First-principles data

[r2SCAN] LiSr3As2H (Pnma), at 600 K: a-axis lattice thermal conductivity of a single 100 nm grain = 1.1 W/mK, grain-interior phonon thermal conductivity parallel to b at 100 nm grain size = 1.3 W/mK, phonon thermal conductivity in the c direction inside one 100 nm grain = 0.77 W/mK